First-principles data

crystal	space group	system	theory	calculated Eg (direct) [eV]
LiCd₂InSe₄	I-42m, tetragonal	biaxially strained by +3% in the (001) plane, cell otherwise fixed	PBE0	2.517
Zn₃Hg₂STe₄	R3m, rhombohedral	keeping the Cd₃Hg₂STe₄ lattice	HSE06	0.411
Ga₂BN₃	Imm2, orthorhombic	-	evGW@r2SCAN	4.600
BaCr₂O₅	Pmmn, orthorhombic	+3% uniaxial strain parallel to [001]	AK13	1.023